TASK predicts that MnV5B8 in #5 (biaxial ε∥ = -1%, (100) plane) has a calculated electronic band gap of 0.00 eV.